* NaAuC₂ (P4/mmm): r2SCAN m_h (∥ ab) 0.88 m₀, hole effective mass along c 0.78 m₀